formula	space group	system	theory	enthalpy of formation [eV/atom]
TiReS<sub>2</sub>TeSe	P3m1	2/2 SL	rev-vdW-DF2	-0.63
MnCoPt<sub>3</sub>Ni<sub>3</sub> intermetallic	Pmmm	2/2 SL	PET-OMat-S (machine-learned potential)	-0.17